1. YPtCu4 in F-43m: r²SCAN cell volume per atom 14.3 Å³ per atom
2. NaPd2GaO6 in Cmcm, #63: r²SCAN magnetic moment per atom 0.00 Bohr magnetons per atom
3. LiCa2Ir in Fm-3m, #225: r²SCAN ΔHf -0.23 eV per atom
4. GeMoO4 in I41/a: r²SCAN mass density 5.13 g/cc, decomposition energy (negative if stable) 296 meV per atom, energy of cohesion 5.15 eV per atom
5. NaLiV2Cl6 in P312, #149: r2SCAN+U ΔHf -1.77 eV per atom
6. RbAuF4 in I4/mcm, #140: DD-r2SCANH with spin-orbit coupling DD-r²SCANH Eg(min. direct) − Eg(fundamental) 0.00 eV
7. Gd2S3 in Pnma: PBE mass density 6.10 g/cc, decomposition energy (negative if stable) 6 meV per atom [measured: density 6.175 g/cm³ (orthorhombic)]
8. LuNi2Be3 in P6/mmm: r²SCAN bulk modulus B 136 GPa